Calculated properties

[G0W0@ωB97X-D3(BJ)//ωB97X-D3(BJ)] gaseous 4-ClC6H4NH2, name: 4-chloroaniline: binding energy of occupied level 13 (counted from the highest, with levels of like energy grouped) = 17.5 eV, binding energy of occupied level 14 (counted from the highest, with levels of like energy grouped) = 17.6 eV, binding energy of occupied level 15 (counted from the highest, with levels of like energy grouped) = 19.5 eV
[G0W0@ωB97X-D3(BJ)//ωB97X-D3(BJ)] gaseous As(NEtMe)2(OH), name: bis(ethylmethylamino)(hydroxy)arsine: binding energy of occupied level 13 (counted from the highest, with levels of like energy grouped) = 15.9 eV, binding energy of occupied level 14 (counted from the highest, with levels of like energy grouped) = 16.3 eV, binding energy of occupied level 15 (counted from the highest, with levels of like energy grouped) = 16.7 eV, binding energy of occupied level 16 (counted from the highest, with levels of like energy grouped) = 18.4 eV, binding energy of occupied level 17 (counted from the highest, with levels of like energy grouped) = 19.4 eV
[G0W0@ωB97X-D3(BJ)//ωB97X-D3(BJ)] gaseous ZrPh(OMe)3, name: trimethoxo(phenyl)zirconium (remark: not checked against measurements): binding energy of occupied level 13 (counted from the highest, with levels of like energy grouped) = 15.3 eV, binding energy of occupied level 14 (counted from the highest, with levels of like energy grouped) = 15.4 eV, binding energy of occupied level 15 (counted from the highest, with levels of like energy grouped) = 16.6 eV, binding energy of occupied level 16 (counted from the highest, with levels of like energy grouped) = 18.6 eV, binding energy of occupied level 17 (counted from the highest, with levels of like energy grouped) = 19.0 eV, binding energy of occupied level 18 (counted from the highest, with levels of like energy grouped) = 21.8 eV
[G0W0@ωB97X-D3(BJ)//ωB97X-D3(BJ)] gaseous Ni(C2H4)(CO), name: carbonyl(ethylene)nickel (remark: not checked against measurements): binding energy of occupied level 13 (counted from the highest, with levels of like energy grouped) = 24.5 eV, binding energy of occupied level 14 (counted from the highest, with levels of like energy grouped) = 34.5 eV
[G0W0@ωB97X-D3(BJ)//ωB97X-D3(BJ)] gaseous Nb(NMe2)4, name: tetrakis(dimethylamido)niobium (remark: not checked against measurements): binding energy of occupied level 13 (counted from the highest, with levels of like energy grouped) = 15.3 eV, binding energy of occupied level 14 (counted from the highest, with levels of like energy grouped) = 15.8 eV, binding energy of occupied level 15 (counted from the highest, with levels of like energy grouped) = 19.5 eV, binding energy of occupied level 16 (counted from the highest, with levels of like energy grouped) = 22.5 eV, binding energy of occupied level 17 (counted from the highest, with levels of like energy grouped) = 26.7 eV, binding energy of occupied level 18 (counted from the highest, with levels of like energy grouped) = 38.7 eV
[G0W0@ωB97X-D3(BJ)//ωB97X-D3(BJ)] gaseous MoO2Cl(OEt), name: chloro(ethoxo)dioxomolybdenum (remark: not checked against measurements): binding energy of occupied level 13 (counted from the highest, with levels of like energy grouped) = 24.8 eV, binding energy of occupied level 14 (counted from the highest, with levels of like energy grouped) = 24.9 eV, binding energy of occupied level 15 (counted from the highest, with levels of like energy grouped) = 28.4 eV, binding energy of occupied level 16 (counted from the highest, with levels of like energy grouped) = 31.4 eV
[G0W0@ωB97X-D3(BJ)//ωB97X-D3(BJ)] gaseous TaCpCl4, name: tetrachloro(cyclopentadienyl)tantalum (remark: not checked against measurements): binding energy of occupied level 13 (counted from the highest, with levels of like energy grouped) = 19.5 eV, binding energy of occupied level 14 (counted from the highest, with levels of like energy grouped) = 24.1 eV, binding energy of occupied level 15 (counted from the highest, with levels of like energy grouped) = 24.2 eV, binding energy of occupied level 16 (counted from the highest, with levels of like energy grouped) = 24.7 eV, binding energy of occupied level 17 (counted from the highest, with levels of like energy grouped) = 28.9 eV
[G0W0@ωB97X-D3(BJ)//ωB97X-D3(BJ)] gaseous IrI(CO)2, name: dicarbonyliodoiridium (remark: not checked against measurements): binding energy of occupied level 13 (counted from the highest, with levels of like energy grouped) = 21.2 eV, binding energy of occupied level 14 (counted from the highest, with levels of like energy grouped) = 35.4 eV
[G0W0@ωB97X-D3(BJ)//ωB97X-D3(BJ)] gaseous BCl2(OEt), name: dichloro(ethoxy)borane: binding energy of occupied level 13 (counted from the highest, with levels of like energy grouped) = 18.4 eV
[G0W0@ωB97X-D3(BJ)//ωB97X-D3(BJ)] gaseous Cr(CO)2, name: dicarbonylchromium (remark: not checked against measurements; spin-contaminated): binding energy of occupied level 13 (counted from the highest, with levels of like energy grouped) = 16.9 eV, binding energy of occupied level 14 (counted from the highest, with levels of like energy grouped) = 17.4 eV, binding energy of occupied level 15 (counted from the highest, with levels of like energy grouped) = 17.8 eV, binding energy of occupied level 16 (counted from the highest, with levels of like energy grouped) = 19.7 eV, binding energy of occupied level 17 (counted from the highest, with levels of like energy grouped) = 32.9 eV, binding energy of occupied level 18 (counted from the highest, with levels of like energy grouped) = 35.7 eV
[G0W0@ωB97X-D3(BJ)//ωB97X-D3(BJ)] gaseous IrCp(NMe3), name: (cyclopentadienyl)(trimethylamine)iridium (remark: not checked against measurements): binding energy of occupied level 13 (counted from the highest, with levels of like energy grouped) = 13.2 eV, binding energy of occupied level 14 (counted from the highest, with levels of like energy grouped) = 13.4 eV, binding energy of occupied level 15 (counted from the highest, with levels of like energy grouped) = 13.8 eV, binding energy of occupied level 16 (counted from the highest, with levels of like energy grouped) = 14.7 eV, binding energy of occupied level 17 (counted from the highest, with levels of like energy grouped) = 16.6 eV, binding energy of occupied level 18 (counted from the highest, with levels of like energy grouped) = 17.0 eV
[G0W0@ωB97X-D3(BJ)//ωB97X-D3(BJ)] gaseous SiMe(OH)2, name: dihydroxo(methyl)silicon (remark: not checked against measurements): binding energy of occupied level 13 (counted from the highest, with levels of like energy grouped) = 15.0 eV, binding energy of occupied level 14 (counted from the highest, with levels of like energy grouped) = 17.7 eV, binding energy of occupied level 15 (counted from the highest, with levels of like energy grouped) = 18.9 eV, binding energy of occupied level 16 (counted from the highest, with levels of like energy grouped) = 22.8 eV, binding energy of occupied level 17 (counted from the highest, with levels of like energy grouped) = 31.3 eV, binding energy of occupied level 18 (counted from the highest, with levels of like energy grouped) = 31.8 eV
[G0W0@ωB97X-D3(BJ)//ωB97X-D3(BJ)] gaseous Mo(iPr)F5, name: pentafluoro(isopropyl)molybdenum (remark: not checked against measurements): binding energy of occupied level 13 (counted from the highest, with levels of like energy grouped) = 16.6 eV, binding energy of occupied level 14 (counted from the highest, with levels of like energy grouped) = 17.1 eV, binding energy of occupied level 15 (counted from the highest, with levels of like energy grouped) = 17.5 eV, binding energy of occupied level 16 (counted from the highest, with levels of like energy grouped) = 17.9 eV, binding energy of occupied level 17 (counted from the highest, with levels of like energy grouped) = 20.2 eV, binding energy of occupied level 18 (counted from the highest, with levels of like energy grouped) = 23.3 eV
[G0W0@ωB97X-D3(BJ)//ωB97X-D3(BJ)] gaseous Si(NEtMe)(OMe)3, name: (ethylmethylamino)trimethoxysilane: binding energy of occupied level 13 (counted from the highest, with levels of like energy grouped) = 15.4 eV, binding energy of occupied level 14 (counted from the highest, with levels of like energy grouped) = 15.4 eV, binding energy of occupied level 15 (counted from the highest, with levels of like energy grouped) = 15.8 eV, binding energy of occupied level 16 (counted from the highest, with levels of like energy grouped) = 16.5 eV, binding energy of occupied level 17 (counted from the highest, with levels of like energy grouped) = 16.6 eV, binding energy of occupied level 18 (counted from the highest, with levels of like energy grouped) = 17.8 eV